With r2SCAN meta-GGA, we obtain for F at the fcc Ir Σ9 (221)[11̄0] symmetric tilt GB (on an Ir site at a distance of 1.6 Å from the grain boundary plane, 1 solute atom per 0.89 nm² of boundary) (remark: this method missed its lab check) an E_seg vs. substitutional solute in bulk Ir (E_seg < 0: segregation favored) of -1.08 eV.